Q: What does r²SCAN-D4//ωB97X-D3(BJ) give for gaseous MoBr(CO)3⁺ (triplet, cation of: bromotricarbonylmolybdenum)?
A: The electronic energy of the quintet relative to the triplet is 0.61 eV.

Q: What does r2SCAN give for O on F's site in CaF2 (space group Fm-3m) (charge -1, atom: F with 4 Ca at 2.29 to 2.39 Å and 1 O at 2.83 Å, 2.8 Å from the defect)?
A: The ground-state partial charge on fluorine from Bader analysis is -0.85 e and the Δq_Bader(F) relative to the pristine bulk is 0.00 e.

Q: What does r²SCAN+rVV10 give for a surface N atom (bonded to 3 Si, and to C of the adsorbate; 1.4 Å below the adsorbate-free surface's top heavy atom) beside intact adsorbed butanal on a-Si3N4 with 4.3 NH2/nm² and 4.3 NH/nm² (θ = 0.86 nm⁻²) (remark: one small patch, and a learned potential made the glass; the surface is metastable, as it has a lower form; at best metastable, as a reacted form is lower)?
A: The smallest bond length d(N–Si) is 1.85 angstrom, the max. N-Si bond distance is 1.92 angstrom and the nitrogen–carbon bond distance to the adsorbate is 1.53 angstrom.

Q: What does HSE06 on r²SCAN+rVV10 geometries give for zinc blende GaN co-doped with 12.5% Ca and 12.5% Hf on the cation sites (unstressed, disorder represented by a single Ga36Ca6Hf6N48 quasirandom cell) (remark: this method missed its lab check)?
A: The computed band gap (counting any defect levels) is 2.51 eV.

Task: estimate the LDA on rescaled PBEsol geometries result for the open step along [11-2] on the (111) surface of iridium (Ir) (space group Fm-3m) (non-reconstructed (243) vicinal slab, 1 ML step height, 8.1 Å terrace width) (remark: such dipoles came out smaller than the few measured ones).
Answer: step-edge dipole p_step per unit cell along the step (positive if the work function drops) 0.349 D

Task: estimate the r²SCAN+rVV10 result for a full inhibitor layer of 1,3-diisopropylimidazol-2-ylidene (bound by IiPr → IiPr*) on bare copper(111) (lateral cell area 1.48 nm², 1.3 molecules per square nanometre).
Answer: widest opening diameter with the most weakly bound molecule removed 7.0 angstrom, van der Waals surface coverage 0.72, diameter of the largest gap in the layer 2.8 angstrom and mean height of the topmost atoms of the molecules above the surface 5.4 angstrom

Task: estimate the HISS result for N on O's site in amorphous In-Zn oxide (In:Zn = 1:5) (at an O site originally bonded to Zn at 1.90 Å, Zn at 1.91 Å, Zn at 1.92 Å, In at 2.30 Å) (remark: a learned potential made the glass; not checked against measurements, and a related check on crystals missed; a single hole may be bound too weakly; one site in one model; may include the glass's own relaxation).
Answer: effective correlation energy U -0.08 eV

Task: estimate the r²SCAN ΔSCF on r²SCAN+rVV10 geometries result for a Cl atom (in ClMoO2; bonded to Mo, and to Ti of the surface) of the adsorbed product of the step MoO2Cl2 → MoO2Cl* + Cl* on clean rutile-TiO2(110) slab (θ = 0.87 nm⁻²) (remark: its lab check passed, but had no case like this; the product may have lower forms).
Answer: chlorine 2p3/2 ionisation energy referred to the adsorbate-free surface's vacuum level after calibration against a single measured line 204.43 eV

Task: estimate the r2SCAN result for a Tc substitutional on Al (TcAl) in wurtzite aluminum nitride (space group P6_3mc) (q = 0).
Answer: net Bader charge of one aluminum atom located 4.6 Å from the centre of the defect 2.40 e

Task: estimate the PBEsol + Boltzmann transport with a constant mean free path result for Lu3Ru2Ge3 (space group Cmcm) (r2SCAN structure, axes a < b < c) (remark: the same calculation in r2SCAN missed its lab check; so anisotropic that a polycrystal's value can lie far from the mean).
Answer: effective carrier density derived from the magnitude of the averaged Hall coefficient at 295 K 0.888 ×10²² cm⁻³ and Hall mobility at 295 K divided by the mean free path in nm 2.18 cm²/(V s)

Task: estimate the r²SCAN with a full core hole result for an O atom (of a hydroxyl; neighbours Zn at 1.97 Å (which has 4 O), Zn at 2.17 Å (4 O), In at 2.20 Å (5 O); H at 0.970 Å; 0.97 Å from the defect) at interstitial H (charge +1; as a hydroxyl; nearest metals Zn at 2.4 Å, In at 2.6 Å, Zn at 2.6 Å, Zn at 2.8 Å and In at 2.9 Å) in amorphous InGaZnO4 of low density (5.24 g/cm³) (1 eV broadening, energy scale calibrated to ZnO's measured peak) (remark: such values missed their lab check; a learned potential made the glass).
Answer: X-ray absorption onset E_onset at the O K edge (0.25 Mb criterion) 533.66 eV, center of gravity of the O K-edge absorption from 528 to 548 eV 539.44 eV, 1st peak energy in O K-XANES (of 3 peaks) 536.1 eV, O K-edge NEXAFS peak energy (2nd peak out of 3) 541.8 eV and O K-edge absorption peak energy (3rd of 3 peaks) 546.8 eV

Task: estimate the r²SCAN+rVV10 result for the ligand transfer F* + AlCl3 → Cl* + AlFCl2, which hands Cl to a top Si atom (originally bonded to 3 O and 1 F) on (101) surface of α-cristobalite SiO2 with 4.9 F/nm² (cell area 1.63 nm²).
Answer: change in zero-point energy from the adsorbed state to the transition state -0.01 eV, zero-point energy correction to the transition-state energy, relative to the separated reactants 0.01 eV, zero-point energy correction to the pre-reaction adsorption energy 0.02 eV and zero-point vibrational energy correction to the overall reaction energy, separated reactants to separated products -0.01 eV